| crystal | symmetry | system | theory | remark | result |
|---|---|---|---|---|---|
| CdC4N2H14Cl4 | P2_1/c | - | hybrid DFT (HSE06) | - | calculated minimum vertical gap between the valence and conduction bands 4.85 eV; calculated energy gap including spin-orbit interaction 4.84 eV |
| Sc4SbS3 | P6_3/mmc | - | DFT (r2SCAN) | - | total magnetic moment per atom 0.00 μ_B/atom |
| YCu3Cr4O12 | Im-3 | - | r2SCAN+U | - | ΔH_f -2.02 eV per atom |
| stannite Cu2HgSnSe4 | I-42m | - | r2SCAN+rVV10 | - | elongation of the Wulff shape 1; flatness of the equilibrium crystal habit 1.18; area fraction of the dominant facet family in the Wulff shape 31 %; mean surface energy of the equilibrium morphology 0.50 J m⁻²; 5 nm particle formation energy -0.224 eV per atom; sphericity (Wulff construction) 0.95 |
| Hf5O2 | C2/c | - | DFT (r2SCAN) | - | elongation of the Wulff shape 1.03; flatness of the equilibrium crystal habit 1.02; area fraction of the dominant facet family in the Wulff shape 25 %; mean surface energy of the equilibrium morphology 1.957 J m⁻²; 5 nm particle formation energy -1.386 eV per atom; sphericity (Wulff construction) 0.94 |
| Li2CdIn | F-43m | - | DFT (r2SCAN) | - | ΔH_f -0.35 eV per atom |
| NiAs-type IrSb (10-10) surface | - | - | DFT (r2SCAN) | - | γ_surf 0.97 J m⁻² |
| YGe2 | Cmmm | dilute solid solution of gold | DFT (r2SCAN) | - | E_sol(Au) -1.25 eV; enthalpy of solution of Au at saturation -0.56 eV; change in supercell volume due to one Au atom -1.3 Å^3 |
| NaPrSe2 | R-3m | Fe in an interstitial position | r2SCAN+rVV10 | 4f moments left out | ΔV_rel(Fe_i) 0.5 Å^3; total magnetic moment of the cell with one extra Fe atom relative to the pristine cell 2.02 μ_B |
| MnAlF5 | Cmcm | - | r2SCAN+U | - | total magnetic moment per atom 0.00 μ_B/atom |
| NaBaRhH6 | F-43m | - | DFT (r2SCAN) | - | crystal density 3.81 g/cm^3; signed distance to the hull of all other phases (positive above) -25 meV per atom; atomization energy per atom 3.07 eV per atom |
| MgCuSn | F-43m | - | DFT (r2SCAN) | - | modulus of rigidity 39 GPa; modulus of elasticity 100 GPa |
| GaSnO2 (01-18) surface | R-3m | - | DFT (r2SCAN) | - | work function Φ 3.71 eV |
| BaCdAsF | P4/nmm | - | r2SCAN+rVV10 | - | average volume per atom 23.0 A^3/atom |
| CsAu2Bi2 | P21/m | - | HSE06 with spin-orbit coupling | - | calculated bandgap 0.00 eV |
| NaBa3TaO6 | R-3c | - | DFT (r2SCAN) | - | ΔH_f -2.99 eV per atom |
| Heusler Ni2TiGa (211) surface | Fm-3m | no spin | DFT (PBEsol) | - | γ_surf 2.24 J m⁻² |
| Zn2SnSe4 | I-4 | - | hybrid DFT (HSE06) | - | calculated bandgap 1.76 eV |
| Cu2HgSnTe3Se (001) surface | Cm | - | r2SCAN+rVV10 | - | γ_surf 0.42 J m⁻² |
| GdRhIn2 | Cmcm | - | DFT (r2SCAN) | - | maximum on-site magnetic moment 7.10 μ_B; spontaneous magnetization 0.99 T; abs(P(E_F)) 16 %; energy gain of the FM state over the most stable alternative spin configuration 13 meV per magnetic atom |
| Mg3Al2Ge3 (001) surface | Pnma | - | DFT (r2SCAN) | - | γ_surf 0.75 J m⁻² |
| PbO2 | Pnma | Be in an interstitial position | DFT (r2SCAN) | - | E_bind (single Be interstitial) 5.27 eV; ΔV_rel(Be_i) 19.8 Å^3; total magnetic moment of the cell with one extra Be atom relative to the pristine cell 0.00 μ_B |
| SrTi2As2O (001) surface | P4/mmm | - | DFT (r2SCAN) | - | work function Φ 1.70 eV |
| InAl2N3 | Cmc2_1 | Sb atom occupying an In lattice site | the study of a defect in HSE06 (with r2SCAN's lattice and size correction) | - | donor level below the CBM (HSE06) 0.69 eV; HSE06 energy separation between the deepest defect level and the nearest band edge 0.86 eV |
| Ti3GaN | Cmcm | - | DFT (r2SCAN) | - | ΔH_f -1.18 eV per atom |
| L12 ZrPt3 | Pm-3m | temperature: 1600 | PET-MAD corrected by r2SCAN, by classical dynamics | - | average coefficient of linear thermal expansion between 300 K and 1600 K from MD simulations using a DFT-corrected machine-learning potential 10.5 ppm/K |
| Sc3VO6 | R-3 | - | DFT (r2SCAN) | - | average volume per atom 11.5 A^3/atom |
| Y2Cu3Si | Pmm2 | - | DFT (r2SCAN) | - | average formation energy E_f for a vacancy set 1.51 eV |
| HoNiGa4 (112) surface | Cmcm | no spin | DFT (r2SCAN) | - | work function Φ 4.25 eV |
| BiIn2Te3 | P-3m1 | - | r2SCAN+rVV10 | - | ΔH_f -0.31 eV per atom |
| Fe8Co2Si (112) surface | C2/m | - | BEEF-vdW, on RPBE's structures | - | E_ads(H) from BEEF-vdW -0.49 eV; E_ads(Cl) from BEEF-vdW -1.63 eV; difference in adsorption energies ΔE_ads(H) − ΔE_ads(Cl) at the BEEF-vdW level 1.14 eV |
| SrLaAgS3 | C2/m | - | DFT (r2SCAN) | - | total magnetic moment per atom 0.00 μ_B/atom |